yttrium monoaluminate (YAlO₃) in #140, at 2 GPa by HSE06@PBE => theoretical band gap 5.54 eV